First-principles data

Ga$_6$N$_5$As (R32) was studied in rVV10, where its lowest optical phonon frequency at Γ (imaginary shown as negative) equals -120.2 cm^-1.
InGaS$_2$ (R3m) ((0001)-plane biaxial strain: +2%, cell clamped out of plane) was studied in PBE+D3(BJ), where its lowest optical phonon frequency at Γ (imaginary shown as negative) equals 55.41 cm^-1.
NaRb$_3$H$_4$ (Pmmm) was studied in DFT (PBE), where its lowest optical phonon frequency at Γ (imaginary shown as negative) equals -249.6 cm^-1.
KScHf$_2$Se$_6$ (Amm2) was studied in PET-OMat-S (machine-learned potential), where its lowest optical phonon frequency at Γ (imaginary shown as negative) equals -45.06 cm^-1.